First-principles data

Compound & System & Theory & Remark & Result \\
\hline
gaseous MoMeF & name: fluoro(methyl)molybdenum & ωB97X-D3(BJ) & - & zero-point energy 0.982 eV; lowest harmonic wavenumber 136 cm-1; highest harmonic wavenumber 3132 cm-1 \\
gaseous Nb(NtBu)⁻ & triplet, anion of: (tert-butylimido)niobium & ωB97X-D3(BJ) & - & zero-point energy 3.422 eV \\
gaseous ZnMe(OAc) & name: (acetato)(methyl)zinc & ωB97X-D3(BJ) & - & zero-point energy 2.371 eV \\
gaseous CdI⁻ & singlet, anion of: cadmium monoiodide & ωB97X-D3(BJ) & - & zero-point energy 0.007 eV; harmonic wavenumber 105 cm-1 \\
gaseous Ti(CF3)(OMe)3⁺ & doublet, cation of: trimethoxo(trifluoromethyl)titanium & ωB97X-D3(BJ) & - & zero-point energy 3.818 eV \\
gaseous TaOI & name: iodooxotantalum & ωB97X-D3(BJ) & a ground state's spin is unsure & zero-point energy 0.086 eV \\
gaseous Pd(OAc)2⁺ & doublet, cation of: bis(acetato)palladium & ωB97X-D3(BJ) & - & zero-point energy 2.827 eV \\
gaseous SeH(OEt)⁺ & doublet, cation of: ethoxohydridoselenium & ωB97X-D3(BJ) & the ion is at best metastable & zero-point energy 2.144 eV \\
gaseous BH(NMe2)⁺ & singlet, cation of: (dimethylamido)hydridoboron & ωB97X-D3(BJ) & - & zero-point energy 2.582 eV \\
gaseous GeMe3 & name: trimethylgermanium & ωB97X-D3(BJ) & - & zero-point energy 2.973 eV \\
gaseous MoF5⁺ & singlet, cation of: molybdenum pentafluoride & ωB97X-D3(BJ) & - & zero-point energy 0.355 eV; lowest harmonic wavenumber 88 cm-1; highest harmonic wavenumber 857 cm-1 \\
gaseous Ru(chd)⁻ & doublet, anion of: (1,3-cyclohexadiene)ruthenium & ωB97X-D3(BJ) & - & zero-point energy 3.369 eV \\